Simulation summary

At the r2SCAN on HSE06 geometries level, Ge substituting for Zr complexed with Nb substituting for Zr in monoclinic ZrO2 (charge 0, spin 1/2, about C1 symmetry, nucleus: Zr with 7 O at 2.05 to 2.28 Å, 3.65 Å from the atom with the most spin) (remark: hardly checked against measurements for such a metal; this charge is never the stable one; the isotropic part lacks core polarization; in a test radical the isotropic part was over 25% off the all-electron value) shows a b(⁹¹Zr) (axial hf coupling, A∥ = a + 2b) of -1.40 MHz.